Compound	Space group	System	Theory	Theoretical band gap [eV]	experiment
CaPbPoTe	P4/mmm	-	HSE06 hybrid DFT	1.0	-
NaBaP	P6̄2m	start: r²SCAN	GW (G0W0 from r2SCAN)	1.8	-
yttrium oxybromide	P4/nmm	-	HSE06 hybrid DFT	5.8	-
CsSbF4	P21	-	DD-r2SCANH with spin-orbit coupling	7.7	-
Hg₃As₄O₁₂	P3̄1m	-	DD-r2SCANH with spin-orbit coupling	3.3	-
Cs₂Te₂	Pbam	-	HSE06 hybrid DFT	1.8	-
RbNaNb₂O₆	Pm	-	GW (G0W0 from r2SCAN)	3.7	-
demicheleite-(Br) (bismuth sulfobromide)	-	-	DD-RSH-CAM with spin-orbit coupling	2.4	band gap 1.88 eV (SbSI type)
KZnPS4	I-4	-	HSE06 hybrid DFT	3.7	-
boron monosulfide	P3̄m1	-	HSE06 hybrid DFT	3.0	BS (rhombohedral (r-BS), R-3m): optical gap 3.1 eV (powder, absorption onset at 400 nm, p-type, UV-vis absorption)
barium zinc fluoride	I4₁/a	-	HSE06 hybrid DFT	7.5	-
NaBaBi	P6₃/mmc	-	r2SCAN+rVV10	0.0	-